hexagonal CsRbGd2O4 [P-6m2] by r2SCAN => Curie Weiss temperature -24 K
Cu2Mg7O9 [P-1] by r2SCAN => Curie Weiss temperature -161 K
orthorhombic LaMn2GeN [Cmcm] by r2SCAN => Curie Weiss temperature -1930 K
pyrochlore iridate Y2Ir2O7 by r2SCAN => Curie Weiss temperature 222 K; vs experiment: Curie-Weiss temperature = -138 K (pyrochlore)
tetragonal Hf4VN4 [I4/m] by r2SCAN => Curie Weiss temperature 558 K
monoclinic AgCrP2Se6 [C2] by r2SCAN+rVV10 => Curie Weiss temperature 78 K
monoclinic CuTcBr6 [C2/m] by r2SCAN+U+rVV10 => Curie Weiss temperature -64 K
triclinic NiSnOS [P-1] by r2SCAN (remark: Some of its fitted couplings may be false, so none of these values can be relied on) => Curie Weiss temperature -599 K
rhombohedral Na2TlCrBr6 [R3] by r2SCAN+U+rVV10 => Curie Weiss temperature -0.19 K
orthorhombic ZnNiF4 [Cmmm] by r2SCAN+U => Curie Weiss temperature -7.8 K
monoclinic Zn2FeTa2O8 [C2/c] by r2SCAN+U => Curie Weiss temperature -2.7 K
TcCl4 [Pbca] by r2SCAN+rVV10 => Curie Weiss temperature -30 K; vs experiment: Curie-Weiss temperature = -57 K (crude Curie-Weiss fit to three higher-temperature points, magnetic susceptibility)